CHCCHC(ads) → 2 CHC(ads) on Cu(111); rev-vdW-DF2; C···C distance in the TS, breaking bond 2.09 Å; imaginary frequency of the transition state (magnitude, rigid slab) 364 1/cm; Q_ads^TS (Bader, net) -1.09 e; ZPE difference between transition state and initial state -0.09 eV
CH3C* → CH3* + C* on Ru(10-15); rev-vdW-DF2; C···C distance in the TS, breaking bond 2.02 Å; imaginary frequency of the transition state (magnitude, rigid slab) 386 1/cm; Q_ads^TS (Bader, net) -0.66 e; ZPE difference between transition state and initial state -0.06 eV
reaction CHCHC* → C2H2* + C* on Ni/Si-terminated NiSi(010) (axes b < a < c); rev-vdW-DF2 (remark: the barrier may be too low, as DFT didn't follow the whole path); C···C distance in the TS, breaking bond 2.22 Å; imaginary frequency of the transition state (magnitude, rigid slab) 173 1/cm; Q_ads^TS (Bader, net) -2.60 e; ZPE difference between transition state and initial state -0.05 eV
CHCHCHCCH* → CHCCH* + C2H2* on Si-terminated TaSi2(10-12); rev-vdW-DF2; C···C distance in the TS, breaking bond 1.97 Å; imaginary frequency of the transition state (magnitude, rigid slab) 221 1/cm; Q_ads^TS (Bader, net) -3.62 e; ZPE difference between transition state and initial state -0.07 eV
CH2C* → CH2* + C* on Mo(110); rev-vdW-DF2; C···C distance in the TS, breaking bond 2.04 Å; imaginary frequency of the transition state (magnitude, rigid slab) 440 1/cm; Q_ads^TS (Bader, net) -1.46 e; ZPE difference between transition state and initial state -0.08 eV
reaction cyclo[C(C)CHCHCHCH]* → CHCHCHC(C)CH* on Ni-terminated δ-Ni2Si(100) (axes b < a < c); rev-vdW-DF2; C···C distance in the TS, breaking bond 2.11 Å; imaginary frequency of the transition state (magnitude, rigid slab) 318 1/cm; Q_ads^TS (Bader, net) -1.90 e; ZPE difference between transition state and initial state -0.11 eV
CHC_ad → CH_ad + C_ad step on the Ru/Si-terminated RuSi(110) slab (CsCl-type lattice); rev-vdW-DF2 (remark: a much lower path may exist); C···C distance in the TS, breaking bond 1.97 Å; imaginary frequency of the transition state (magnitude, rigid slab) 270 1/cm; Q_ads^TS (Bader, net) -2.40 e; ZPE difference between transition state and initial state -0.05 eV
CHCHCHCHC* dissociation into CHCHCHC* and CH* on Ir(111); rev-vdW-DF2; C···C distance in the TS, breaking bond 1.88 Å; imaginary frequency of the transition state (magnitude, rigid slab) 410 1/cm; Q_ads^TS (Bader, net) -0.63 e; ZPE difference between transition state and initial state -0.09 eV
c-[CCH(O)CHCCHCH]* → CHCCHCHCCHO* on W(110); rev-vdW-DF2; C···C distance in the TS, breaking bond 1.81 Å; imaginary frequency of the transition state (magnitude, rigid slab) 404 1/cm; Q_ads^TS (Bader, net) -2.34 e; ZPE difference between transition state and initial state -0.05 eV
the reaction CHC* → CH* + C* on N/Ti-terminated TiN(100); rev-vdW-DF2; C···C distance in the TS, breaking bond 2.33 Å; imaginary frequency of the transition state (magnitude, rigid slab) 201 1/cm; Q_ads^TS (Bader, net) -0.09 e; ZPE difference between transition state and initial state -0.03 eV
CH3CH* → CH3* + CH* on Al/Co-terminated CoAl(110); rev-vdW-DF2; C···C distance in the TS, breaking bond 1.94 Å; imaginary frequency of the transition state (magnitude, rigid slab) 452 1/cm; Q_ads^TS (Bader, net) -0.82 e; ZPE difference between transition state and initial state 0.00 eV
CHCHCHCHC* → CHCHCH* + CHC* on Al/Ni-terminated NiAl(110); rev-vdW-DF2; C···C distance in the TS, breaking bond 2.16 Å; imaginary frequency of the transition state (magnitude, rigid slab) 310 1/cm; Q_ads^TS (Bader, net) -2.62 e; ZPE difference between transition state and initial state -0.08 eV
the reaction CH3CH* → CH3* + CH* on Co/Si-terminated CoSi(100); rev-vdW-DF2; C···C distance in the TS, breaking bond 2.03 Å; imaginary frequency of the transition state (magnitude, rigid slab) 511 1/cm; Q_ads^TS (Bader, net) -1.21 e; ZPE difference between transition state and initial state -0.06 eV
c-[C(CH3)(O)CHCHCHCH]* → CH3C(O)CHCHCHCH* on Rh(211); rev-vdW-DF2; C···C distance in the TS, breaking bond 2.00 Å; imaginary frequency of the transition state (magnitude, rigid slab) 343 1/cm; Q_ads^TS (Bader, net) -0.55 e; ZPE difference between transition state and initial state -0.07 eV
CCCCC* dissociation to CCC* + C2* on Si-terminated MoSi2(112) (tetragonal phase); rev-vdW-DF2; C···C distance in the TS, breaking bond 2.32 Å; imaginary frequency of the transition state (magnitude, rigid slab) 318 1/cm; Q_ads^TS (Bader, net) -5.24 e; ZPE difference between transition state and initial state -0.10 eV
*CH3C → *CH3 + *C on β-Mo2N(001) (Mo/N-terminated); rev-vdW-DF2; C···C distance in the TS, breaking bond 2.03 Å; imaginary frequency of the transition state (magnitude, rigid slab) 543 1/cm; Q_ads^TS (Bader, net) -1.18 e; ZPE difference between transition state and initial state -0.07 eV